Computed values

With DFT (PBEsol), we obtain for MgCoAs (Pnma, no. 62) a bulk modulus of 122 GPa.